Within GGA-PBEsol, an individual Co atom on the (110) surface of Ir (remark: the same calculation in r2SCAN+rVV10 missed its lab check on metal adatoms) is found to have an adsorption energy referenced to the isolated gas-phase atom (negative if bound) of -5.591 eV. Within a mean-field microkinetic model on RPBE//rev-vdW-DF2 (worse than guessing on published processes), thermal ALD of MoSi2 on Mo/Si-terminated tetragonal MoSi2(110) from MoH2Cp2, then Si2H6 (doses: 10 Pa for 2 s then 100 Pa for 10 s, with 5 s purges) (remark: this model missed its lab check; the precursor already loosens a ligand as it lands; the model has no sink for the precursor's carbon, so any that stays limits growth; no growth of MoSi2, with solid C favoured; that may be false, as this functional puts deposition too far uphill) is found to have a net per-cycle Mo growth at 100 °C of 0.00 atoms/nm², a net per-cycle Si growth at 100 °C of 0.00 atoms/nm², a net per-cycle Mo growth at 200 °C of 0.00 atoms/nm², a net per-cycle Si growth at 200 °C of 0.00 atoms/nm², a net per-cycle Mo growth at 300 °C of 0.00 atoms/nm² and a net per-cycle Si growth at 300 °C of 0.00 atoms/nm². Within r²SCAN, an O atom (bonded to 1 In and 2 Ga; 2.55 Å from the defect) at an O vacancy with one H 5.5 Å away (charge +1; as H on metal; the missing O was bonded to 1 In and 2 Ga; the metals nearest to the vacant site are Ga at 1.8 Å, Ga at 2.1 Å, In at 2.3 Å, Ga at 2.8 Å and Ga at 3.3 Å) in amorphous InGaZnO_x (In/Ga/Zn molar ratio 2/3/1) (remark: such values missed their lab check; a learned potential made the glass) is found to have a nuclear quadrupole coupling constant C_Q of ¹⁷O of -3.83 MHz and an EFG asymmetry parameter η of 0.74. Within RPBE, Ti diffusion along the Σ3(111)[11̄0] symmetric tilt GB in fcc Cu (remark: the same calculation in r2SCAN missed its lab check) is found to have an energy of substitutional Ti relative to the lowest-energy Ti configuration there of 0.00 eV and an E(Ti_Cu + V_Cu pair) − E(most stable Ti state there) of 0.95 eV.